DFT results

cubic HgTe (mercury(II) telluride) in F-43m, dilute Zn solute
functional: r2SCAN+rVV10
remark: it replaces Hg; with a chemical potential of -0.32 eV for the replaced atom
heat of solution from its element: -0.97 eV

Sc2S3 in Fddd, Mg on Sc's site, site 16g at 0.12 0.12 0.38, in the growth that favours it most
functional: r2SCAN with HSE06 band edges
formation energy with Fermi level in mid gap: 0.51 eV

rhombohedral SrBaO2 in R-3m, barium antisite on the strontium site (Ba_Sr), at the chemical potential limit most favorable to the defect
functional: r2SCAN with HSE06 band edges
formation energy with Fermi level in mid gap: 0.25 eV

Hf1.25Sc3.75Ge4 in Pnma, random alloy
functional: DFT-r2SCAN
formation energy: -0.87 eV per atom

triclinic Rb4Th2P6Se18 in P-1, arsenic dopant on a selenium site (As_Se), 2i site at (0.11, 0.27, 0.83)
functional: r2SCAN+rVV10 with HSE06 band edges
unpaired electrons (charge +1): 0.00
unpaired electrons (charge 0): 1
unpaired electrons (charge -1): 0.00

monoclinic InGaZnO4 (indium gallium zinc oxide) in P2/m, tungsten–lithium defect pair (W_In–Li_Zn), ordered arrangement of the alloy atoms
functional: DFT-HSE06
binding energy (positive if they attract) (Li_Zn(-1) + W_In(+2) → Li_Zn–W_In(+1)): 0.75 eV
binding energy (positive if they attract) (Li_Zn(-1) + W_In(+1) → Li_Zn–W_In(0)): 0.37 eV

3R-tungsten(IV) sulfide in R3m, S_i migration, path: the easiest that leads in all three directions
functional: r2SCAN+rVV10 on a learned potential's paths
migration barrier in all three directions: 4.10 eV

triclinic CaSi2O5, self-trapped electron
functional: DFT-r2SCAN
trapping energy: 0.50 eV
level below conduction band: 2.86 eV
distortion energy: 2.36 eV

tetragonal ZnAs2 (zinc diarsenide) in P43212, germanium dopant on an arsenic site (Ge_As), 8b lattice site, (x, y, z) = (0.17, 0.69, 0.45), growth limit where this defect forms most easily
functional: r2SCAN with HSE06 band edges
remark: further charges may be stable
formation energy with Fermi level in mid gap: 0.76 eV

Ga0.625Cu0.375N in P63mc, random alloy
functional: DFT-r2SCAN
formation energy: 0.05 eV per atom

K2NiF4-type ZrBa2S4 (0 0 1) surface, top layer S, then Ba, from the bulk band edges
functional: r2SCAN+rVV10
ionization potential: 4.66 eV

MgHfN2 in I41/amd, (101) surface, ending in MgN over HfN
functional: DFT-r2SCAN
surface energy: 1.73 J/m²